First-principles data

Formula & Symmetry & Functional & DOS within ~0.4 eV of E$_F$ [states/eV per atom] \\
\hline
Hf1 Mg4 Pb2 Zr1 & P4/mmm & rMGGAC & 0.428 \\